DFT-r2SCAN predicts that a Sc_Y center in In3AuNi2Y3 (P31m) (1 out of 9) has a near-Fermi-level density of states (DOS, window half-width ≈ 0.4 eV) of 0.584 states/eV per atom.
TM predicts that Sn3Ru2Zr3 (P-62m) has a near-Fermi-level density of states (DOS, window half-width ≈ 0.4 eV) of 0.463 states/eV per atom.
vdW-DF3-opt1 gives Mo8Nb2Hf (C2/m) a near-Fermi-level density of states (DOS, window half-width ≈ 0.4 eV) of 0.607 states/eV per atom.
mBEEF gives SnZnY (P6_3/mmc) a near-Fermi-level density of states (DOS, window half-width ≈ 0.4 eV) of 0.185 states/eV per atom.
DFT-r2SCAN gives Sn substituting for In in BaCu2In (R-3m) (1 in 8) a near-Fermi-level density of states (DOS, window half-width ≈ 0.4 eV) of 0.481 states/eV per atom.
HSE12s predicts that a neutral Sb vacancy in Ca2Pd3Sb2 (C2/m) (28-atom cell) has a near-Fermi-level density of states (DOS, window half-width ≈ 0.4 eV) of 0.294 states/eV per atom.
DFT-PBEsol predicts that C substituting for S in Sc4NS (C2/m) (1 in 6) has a near-Fermi-level density of states (DOS, window half-width ≈ 0.4 eV) of 0.669 states/eV per atom.
DFT-r2SCAN gives a neutral Cu_Au center (site 3 of 3) in CuAu5Ca6 (C2/m) (supercell of 36 atoms) a near-Fermi-level density of states (DOS, window half-width ≈ 0.4 eV) of 0.629 states/eV per atom.
vdW-DF-cx gives a neutral In_i center in Sn4InNi2Y4 (P-1) (supercell of 33 atoms) a near-Fermi-level density of states (DOS, window half-width ≈ 0.4 eV) of 0.527 states/eV per atom.
DFT-PBEsol gives a neutral Vac_Y center (next to 5 Se and 1 Si) in Y5SiSe4 (I4/m) (supercell of 30 atoms) a near-Fermi-level density of states (DOS, window half-width ≈ 0.4 eV) of 0.316 states/eV per atom.
DFT-HSE06 gives a neutral Ge-on-Cu antisite (5-fold site) in Ca2Cu3ZnGe4 (P-4m2) (30-atom cell) a near-Fermi-level density of states (DOS, window half-width ≈ 0.4 eV) of 0.254 states/eV per atom.
DFT-PBEsol predicts that In2AlSb3 (P1) has a near-Fermi-level density of states (DOS, window half-width ≈ 0.4 eV) of 0.398 states/eV per atom.
DFT-r2SCAN predicts that a neutral Ti_W center in Ta2WTi2C5 (R3m) (supercell of 40 atoms) has a near-Fermi-level density of states (DOS, window half-width ≈ 0.4 eV) of 0.257 states/eV per atom.
DFT-PBEsol predicts that Co3MgCaO8 (Cm) has a near-Fermi-level density of states (DOS, window half-width ≈ 0.4 eV) of 0.562 states/eV per atom, a spin polarization near EF of -62.85 %, a maximum local spin moment of 0.736 μ_B and an excess enthalpy over a mechanical mixture of C2/m Ca2Co3O8 and C2/m Mg2Co3O8 of 17.33 meV/atom.
r2SCAN+SOC predicts that Sn3AgAu3 (R-3) has a near-Fermi-level density of states (DOS, window half-width ≈ 0.4 eV) of 0.339 states/eV per atom.
DFT-HSE06 predicts that a neutral As vacancy in La6Sb3As2Te (C2/m) (36-atom cell) has a near-Fermi-level density of states (DOS, window half-width ≈ 0.4 eV) of 0.294 states/eV per atom.
HISS predicts that a neutral Sc_Ag center (next to 5 Ag, 3 Sc and 2 Y) in Ag4ScY (Cmmm) (supercell of 36 atoms) has a near-Fermi-level density of states (DOS, window half-width ≈ 0.4 eV) of 0.331 states/eV per atom.
DFT-HSE06 predicts that HgAl5Nb6Hf3 (Pmc2_1) (long dopant–dopant distance) has a near-Fermi-level density of states (DOS, window half-width ≈ 0.4 eV) of 0.567 states/eV per atom.
TM gives Mg3SiGe (Pmc21) a near-Fermi-level density of states (DOS, window half-width ≈ 0.4 eV) of 0.286 states/eV per atom and an excess enthalpy over a mechanical mixture of P4/mbm Mg3Si2 and P4/mbm Mg3Ge2 of -0.105 meV/atom.
DFT-PBEsol predicts that a Be_Fe center in bcc iron (1 out of 32) has a near-Fermi-level density of states (DOS, window half-width ≈ 0.4 eV) of 0.936 states/eV per atom, a spin polarization near EF of 30.55 %, a net spin magnetic moment per cell of 65.96 μ_B and a maximum local spin moment of 2.232 μ_B.
mBEEF gives GaRu3NiY4 (Cm) a near-Fermi-level density of states (DOS, window half-width ≈ 0.4 eV) of 0.744 states/eV per atom.
r2SCAN+SOC gives Nb4Ta2CN5 (C2/m) a near-Fermi-level density of states (DOS, window half-width ≈ 0.4 eV) of 0.276 states/eV per atom.
N12 predicts that La4SbSeS2 (Pmmm) has a near-Fermi-level density of states (DOS, window half-width ≈ 0.4 eV) of 0.867 states/eV per atom.
OFR2 gives a Hg_Ga center in Ga2Sc6N (Fm-3m) (1 out of 8) a near-Fermi-level density of states (DOS, window half-width ≈ 0.4 eV) of 0.857 states/eV per atom.